Al1 N1, complex formed by a substitutional B impurity at the Al site and a substitutional O impurity at the N site, charge 0, spin 1/2, about Cs symmetry, nucleus: Al with 4 N at 1.87 to 1.92 Å, 3.09 Å from the atom with the most spin, mean of 2 alike; r2SCAN on HSE06 geometries (remark: the sign means little, as η is near 1); quadrupole coupling eQVzz/h of ²⁷Al: -2.31 MHz